Calculated properties

AgAuCu₂Sn₂ [No. 107], (100) face, 8.2 Å thick film by PBEsol → average nearest-neighbor distance ⟨d_NN⟩ 2.620 Å, separation of the film's two opposite outermost atomic planes 6.349 Å, min. internuclear distance 2.580 Å
Ni2GeSi [Pmn21], (100) surface, 6.7 Å film by PBEsol → average nearest-neighbor distance ⟨d_NN⟩ 2.279 Å, separation of the film's two opposite outermost atomic planes 5.178 Å, min. internuclear distance 2.233 Å
WMoSi4 [Cmmm], (100) surface, 9.1 Å film by PBE → average nearest-neighbor distance ⟨d_NN⟩ 2.543 Å, separation of the film's two opposite outermost atomic planes 6.894 Å, min. internuclear distance 2.517 Å
ordered Zr₀.₅Ti₀.₅N [No. 123], (110) face, 6.6 Å thick film by PBEsol → average nearest-neighbor distance ⟨d_NN⟩ 2.135 Å, separation of the film's two opposite outermost atomic planes 4.581 Å, min. internuclear distance 1.999 Å
Cd₂HgSeTe₂ [No. 156], (11-20) face, 4.5 Å thick film by PBEsol → average nearest-neighbor distance ⟨d_NN⟩ 2.661 Å, separation of the film's two opposite outermost atomic planes 2.945 Å, min. internuclear distance 2.570 Å
AlCuNi [No. 8], (010) face, 5.5 Å thick film by PBE → average nearest-neighbor distance ⟨d_NN⟩ 2.412 Å, separation of the film's two opposite outermost atomic planes 4.380 Å, min. internuclear distance 2.323 Å
ferroelectric LiNbO₃ [No. 161], (11-20) face, 7.8 Å thick film by PBE → average nearest-neighbor distance ⟨d_NN⟩ 1.879 Å, separation of the film's two opposite outermost atomic planes 8.156 Å, min. internuclear distance 1.770 Å
GaInNSb [No. 160], (11-20) face, 7.8 Å thick film by PBEsol → average nearest-neighbor distance ⟨d_NN⟩ 2.139 Å, separation of the film's two opposite outermost atomic planes 7.248 Å, min. internuclear distance 1.861 Å
Sb₂Zn [No. 205], (001) face, 13.1 Å thick film by LDA → average nearest-neighbor distance ⟨d_NN⟩ 2.684 Å, separation of the film's two opposite outermost atomic planes 11.67 Å, min. internuclear distance 2.669 Å
C₃GeSn₄ [No. 156], (11-20) face, 7.5 Å thick film by PBE → average nearest-neighbor distance ⟨d_NN⟩ 2.211 Å, separation of the film's two opposite outermost atomic planes 7.598 Å, min. internuclear distance 2.076 Å
ordered Ge₀.₅Si₀.₅O₂ [No. 31], (100) face, 8.3 Å thick film by PBEsol → average nearest-neighbor distance ⟨d_NN⟩ 1.762 Å, separation of the film's two opposite outermost atomic planes 7.569 Å, min. internuclear distance 1.668 Å
MoSTe [No. 8], two-dimensional (2D) nanosheet, layer number N = 1 by PBE+D3(BJ) → average nearest-neighbor distance ⟨d_NN⟩ 2.504 Å, vertical distance between the top and bottom atoms 3.733 Å, length of lattice vector a 3.329 Å, b-axis length 5.711 Å
B₂NP [No. 160], (11-20) face, 4.3 Å thick film by PBEsol → average nearest-neighbor distance ⟨d_NN⟩ 1.610 Å, separation of the film's two opposite outermost atomic planes 3.603 Å, min. internuclear distance 1.443 Å
PdSb₂ [No. 15], (001) face, 6.0 Å thick film by PBEsol → average nearest-neighbor distance ⟨d_NN⟩ 2.667 Å, separation of the film's two opposite outermost atomic planes 4.659 Å, min. internuclear distance 2.580 Å
ordered Hf₀.₅Ti₀.₅Si [No. 31], (100) face, 5.5 Å thick film by PBEsol → average nearest-neighbor distance ⟨d_NN⟩ 2.482 Å, separation of the film's two opposite outermost atomic planes 3.933 Å, min. internuclear distance 2.389 Å
GeSe₂ [No. 122], (110) face, 12.8 Å thick film by PBE → average nearest-neighbor distance ⟨d_NN⟩ 2.346 Å, separation of the film's two opposite outermost atomic planes 12.93 Å, min. internuclear distance 2.179 Å